formula	space group	case	method	remark	top zone-centre optical mode [cm⁻¹]
Ca3Ag3SbP2	P-6	on the lattice of Ca3Ag3AsP2	PET-MAD-S 1.6 (machine-learned potential)	without LO-TO splitting	263
USn	R-3m	-	PBEsol	without LO-TO splitting	152